Calculated properties

formula, space group, functional, result
AgPbInF6, P42nm, r2SCAN meta-GGA, effective mass of conduction electrons within the a–b plane 0.96 m_e; me* along c 1.9 m_e
thallium lanthanum bismuth selenide (Tl3La2BiSe6), "C2/m, monoclinic", r2SCAN+rVV10, conduction-band effective mass along the [10−1] axis 0.13 m_e; me* at 5° from [101] 0.42 m_e; electron effective mass along the b axis 0.54 m_e
Fr2PdI2Cl4, "I4/mmm, tetragonal", r2SCAN+rVV10, effective mass of conduction electrons within the a–b plane 2.9 m_e; me* along c 0.080 m_e
Ba4BiAsO, "I4mm, tetragonal", r2SCAN+rVV10, effective mass of conduction electrons within the a–b plane 0.20 m_e; me* along c 1.0 m_e
Ag2HgSiSe2S2, "C2, monoclinic", r2SCAN meta-GGA, electron effective mass along the b axis 0.16 m_e; conduction-band effective mass at 11° from the normal to the (001) plane 0.16 m_e; effective electron mass at 11° to the a direction 0.24 m_e
potassium cerium neptunium sulfide (K2CeNp2S6), "C2/m, monoclinic", r2SCAN+rVV10, electron effective mass along [100] 1.1 m_e; electron effective mass along the b axis 1.2 m_e
cesium sodium magnesium hydride (Cs2NaMg2H7), "I4/mmm, tetragonal", r2SCAN+rVV10, effective mass of conduction electrons within the a–b plane 0.57 m_e; me* along c 1.3 m_e
C10H10O4, "P-1, triclinic", r2SCAN+rVV10, effective electron mass at 4° to the a direction 2.1 m_e; conduction-band effective mass at 12° from the normal to the (001) plane 3.8 m_e